Calculated properties

crystal	symmetry	system	functional	remark	log10 of the solubility in Ar atoms per host atom (100 °C)	log10 of the solubility in Ar atoms per host atom (400 °C)	log10 of the solubility in Ar atoms per host atom (800 °C)
AlNi	Pm-3m, no. 221	Ar_{i}, at 1 bar Ar, assuming no compound formation	r²SCAN+rVV10 on rescaled r²SCAN geometries	not checked against measurements; the small cell strains the interstitial, raising its energy	-164.7	-94.1	-61.3
TiN	Fm-3m, no. 225	Ar_{i}, Ar displaces one N atom and takes its lattice site, in equilibrium with Ar at 1 bar, neglecting compound formation	RPBE on rescaled r²SCAN geometries	not checked against measurements; the small cell strains the interstitial, raising its energy	-198.6	-112.7	-72.9
Rh	Fm-3m	interstitial Ar, under 1 bar of Ar, if no compound forms	r²SCAN+rVV10 on rescaled r²SCAN geometries	not checked against measurements; the small cell strains the interstitial, raising its energy	-176.0	-100.7	-65.8
Cu	Fm-3m, no. 225	Ar_{i}, Ar displaces one Cu atom and takes its lattice site, in equilibrium with Ar at 1 bar, neglecting compound formation	RPBE on rescaled r²SCAN geometries	not checked against measurements; the small cell strains the interstitial, raising its energy	-120.0	-68.9	-45.2